Hf0.25Zr0.75O2:Mg (Pca2₁, 3.12% cation-site substitution, 1.56% of O sites vacant for charge balance), mechanically free, single SQS configuration Zr24Hf7MgO63, uniform polarization flip, spacer layers turn polar and polar layers turn into spacers
functional: HSE06 on r²SCAN+rVV10 geometries
calculated energy band gap (at the transition state): 5.41 eV

magnesium-doped ZnS, hexagonal BN-like polymorph with planarity enforced, 16.7% cation-site doping, fully relaxed Zn40Mg8S48 supercell, one special quasi-random structure
functional: HSE06 on r²SCAN+rVV10 geometries
remark: this method missed its lab check
calculated energy band gap (counting any defect levels): 2.70 eV

perovskite BaTiO3/BaZrO3 (111) superlattice, 2 and 2 cation planes in turn, stress-free, space group Cm
functional: HSE06 on r²SCAN+rVV10 geometries
remark: not checked against measurements
calculated energy band gap: 3.84 eV

Hf0.5Zr0.5O2:Zn (Pca2₁, 3.12% cation-site substitution, 1.56% of O sites vacant for charge balance), (111) film, -2% biaxial strain, Zr16Hf15ZnO63 SQS cell, homogeneous polarization switching via Pbcm with O crossing the cation planes
functional: HSE06 on r²SCAN+rVV10 geometries
calculated energy band gap (at the transition state): 4.96 eV

Na/Nb co-doped SrTiO3 perovskite (4 Na replacing Sr and 4 Nb replacing Ti per 8 f.u.), single stress-free SQS cell, P1
functional: DD-PBE0 on r²SCAN+rVV10 geometries
remark: not checked against measurements
calculated energy band gap: 3.43 eV

a bilayer of H-MoSeTe (Se-Mo-Te from the bottom) on H-MoSeTe (Te-Mo-Se from the bottom) in AbA BcB stacking, sites lettered from the bottom, anions in capitals
functional: HSE06 on r²SCAN+rVV10 geometries
remark: not checked against measurements
calculated energy band gap: 1.10 eV

polar orthorhombic (Pca21) Hf0.5Zr0.5O2, clamped to the polar phase's (011) plane at 0% biaxial strain, in its own lowest orientation, one quasi-random Hf16Zr16O64 cell
functional: DFT (r2SCAN)
remark: not checked against measurements
calculated energy band gap: 4.58 eV

anatase TiO2 with 2 In for Ti and 1 Mo for Ti in 16 formula units, lowest arrangement found, stress-free, space group C2
functional: HSE06 on r²SCAN+rVV10 geometries
remark: not checked against measurements
calculated energy band gap: 3.66 eV